AlSi (Pmma) was studied in DFT (r2SCAN), where its magnetic moment equals 0.00 μB/atom.
rhombohedral Fe₅Be₆Zn₂ (#166) was studied in DFT-PBEsol (remark: the magnetic order is undecided), where its magnetic moment equals 0.64 μB/atom.
Within DFT (r2SCAN), cubic Ba₂RuO₆ (#225) is found to have a magnetic moment of 0.00 μB/atom.
Within r2SCAN+rVV10, monoclinic YS₂ (#14) is found to have a magnetic moment of 0.00 μB/atom.
Within r2SCAN+rVV10, CoBi3 (P21/c) is found to have a magnetic moment of 0.00 μB/atom.
AuSbSe2 (C2/c) was studied in r2SCAN+rVV10, where its magnetic moment equals 0.00 μB/atom.
PdO2 (P-3m1) was studied in r2SCAN+rVV10, where its magnetic moment equals 0.00 μB/atom.
Within r2SCAN+U, NaCo2F6 (P312) is found to have a magnetic moment of 0.00 μB/atom.
Within DFT (r2SCAN), tetragonal Si₃O₄N₂H₂ (#121) is found to have a magnetic moment of 0.00 μB/atom.
orthorhombic TaMn₆Pd (#38) was studied in DFT (r2SCAN), where its magnetic moment equals 0.66 μB/atom.
cubic Sc₃Al₂B₃O₁₂ (#230) was studied in DFT (r2SCAN), where its magnetic moment equals 0.00 μB/atom.
ZnNiZrO5 (P212121) was studied in r2SCAN+U, where its magnetic moment equals 0.12 μB/atom.
Within DFT (r2SCAN), orthorhombic LaZr₃N₅ (#63) is found to have a magnetic moment of 0.00 μB/atom.
triclinic RhHfO₂(BO₃) (#2) was studied in DFT (r2SCAN), where its magnetic moment equals 0.00 μB/atom.
cubic Ni₇Ge (#225) was studied in DFT (r2SCAN), where its magnetic moment equals 0.47 μB/atom.
Within DFT (r2SCAN), monoclinic NaYMgWO₆ (#4) is found to have a magnetic moment of 0.00 μB/atom.
Zn2Ga3MoO8 (P4322) was studied in DFT (r2SCAN), where its magnetic moment equals 0.00 μB/atom.
Within DFT (r2SCAN), orthorhombic LaHfNbO₅ (#29) is found to have a magnetic moment of 0.00 μB/atom.
Within r2SCAN+U, monoclinic CuSc₂GaO₆ (#12) is found to have a magnetic moment of 0.00 μB/atom.
tetragonal NiAuTe (#129) was studied in r2SCAN+rVV10, where its magnetic moment equals 0.18 μB/atom.
Within DFT (r2SCAN), K2Ba10Ca2Ni7O27 (C2) is found to have a magnetic moment of 0.08 μB/atom.
Within r2SCAN+U, monoclinic ZnV₅(PO₄)₄ (#12) is found to have a magnetic moment of 0.00 μB/atom.
cubic Ac₂Co₃O₉ (#197) was studied in DFT (r2SCAN), where its magnetic moment equals 0.21 μB/atom.
Within r2SCAN+rVV10, trigonal FeBSe₃ (#164) (remark: the magnetic order is undecided) is found to have a magnetic moment of 0.17 μB/atom.
orthorhombic BiRuF₇ (#58) was studied in r2SCAN+rVV10, where its magnetic moment equals 0.00 μB/atom.
tetragonal LaTiN₂ (#129) was studied in DFT (r2SCAN), where its magnetic moment equals 0.00 μB/atom.
Within DFT (r2SCAN), Zr3Cu5 (Fmm2) (remark: the magnetic order is undecided) is found to have a magnetic moment of 0.03 μB/atom.
monoclinic Cu₂Se₃ (#11) was studied in r2SCAN+rVV10, where its magnetic moment equals 0.00 μB/atom.
monoclinic RhTiS₃ (#11) was studied in r2SCAN+rVV10, where its magnetic moment equals 0.00 μB/atom.
Within DFT (r2SCAN), tetragonal RbOsO₄ (#141) is found to have a magnetic moment of 0.00 μB/atom.
hexagonal YHfGe₂N₅ (#187) was studied in DFT (r2SCAN), where its magnetic moment equals 0.00 μB/atom.
Within DFT (r2SCAN), monoclinic CaRu₂Se₅ (#4) is found to have a magnetic moment of 0.00 μB/atom.